Computed values

[HLE16] CdSb2S4 (R-3m): directionally averaged hole effective mass (harmonic mean) = 1.544 m0
[DFT (PBEsol)] KLi2LaBr6 (No. 146) (remark: doubtful): directionally averaged hole effective mass (harmonic mean) = 2.103 m0
[DFT (LDA)] CO2 (P42/mnm), at 2 GPa (remark: doubtful): directionally averaged hole effective mass (harmonic mean) = 1.820 m0
[DFT (r2SCAN)] ZnGaNO (No. 29): directionally averaged hole effective mass (harmonic mean) = 0.475 m0
[DFT (PBEsol)] GaNbO4 (No. 12), uniaxial [100] strain of +1.5%, laterally clamped (remark: doubtful): directionally averaged hole effective mass (harmonic mean) = 2.503 m0
[rVV10] tetradymite-type Bi2Se2Te, uniaxial [0001] strain of +3.6%: directionally averaged hole effective mass (harmonic mean) = 0.246 m0, E(ε) − E(0) = 3.780 meV atom⁻¹, uniaxial normal stress (compression negative) = 1.020 GPa
[DFT (r2SCAN)] Mg6SeS2Te3 (No. 157), (0001) in-plane biaxial strain of +1%, no out-of-plane cell relaxation (remark: doubtful): directionally averaged hole effective mass (harmonic mean) = 0.524 m0
[vdW-DF] Zn3SSeTe (No. 44): directionally averaged hole effective mass (harmonic mean) = 0.274 m0
[r²SCAN+D3(BJ)-ATM] C12H8AgN5O3 (No. 5), under 2 GPa: directionally averaged hole effective mass (harmonic mean) = 3.963 m0
[AM05] Sr4N2FBr (No. 166) (remark: doubtful): directionally averaged hole effective mass (harmonic mean) = 4.551 m0
[vdW-DF2] Sn3SiO8 (No. 21): directionally averaged hole effective mass (harmonic mean) = 3.602 m0
[rMGGAC] Ag2ZnSiSe2Te2 (C2): directionally averaged hole effective mass (harmonic mean) = 0.408 m0
[r²SCAN+D3(BJ)] C8H8N18O8 (No. 2), (001) biaxial strain, ε = -1%: directionally averaged hole effective mass (harmonic mean) = 4.997 m0, E(ε) − E(0) = 0.261 meV atom⁻¹, average in-plane stress (σxx + σyy)/2 (tensile > 0) = -0.382 GPa
[DFT (r2SCAN)] ZrSi5C6 (No. 115): directionally averaged hole effective mass (harmonic mean) = 0.616 m0
[AM05] Pb2BO3Br (No. 150): directionally averaged hole effective mass (harmonic mean) = 1.063 m0, Hill-averaged shear modulus GH = 12.77 GPa, Young's modulus E in the Hill approximation = 33.33 GPa, elastic constant C11 = 66.21 GPa, elastic constant C12 = 38.72 GPa
[GLLB-SC] cubic Hf3N4 (No. 220), uniaxial [111] strain of +2.4%, laterally clamped: directionally averaged hole effective mass (harmonic mean) = 0.605 m0